Calculated properties

1. reaction Ru(EtCp)(dmpd)* → Ru(EtCp)* + dmpd* on Ru(0001) precovered with 5.0 H per nm², 1.59 nm² cell, dmpd: 2,4-dimethylpentadienyl: rev-vdW-DF2 (remark: this method missed its lab check on clean surfaces' barriers; the search may have missed a lower arrangement of the layer; any barrier to entering the layer is left out; DFT didn't follow the whole path) energy of the transition state relative to the gas-phase reactant -0.73 eV